With r²SCAN, we obtain for RbLiBr2 [Immm] (-0.75% uniaxial strain along [100]) a theoretical Eg (direct) of 4.935 eV. Calculations on Al2As2GaInSb2 [No. 6] ((010) in-plane biaxial strain of -0.75%) with r²SCAN yield a theoretical Eg (direct) of 0.442 eV. Calculations on CdHOBr [P63mc] (+1.5% biaxial strain in the (0001) plane) with HSE06 yield a theoretical Eg (direct) of 2.909 eV. With HISS+SOC, we obtain for Zn2GeSiP4 [I-42m] a theoretical Eg (direct) of 1.696 eV.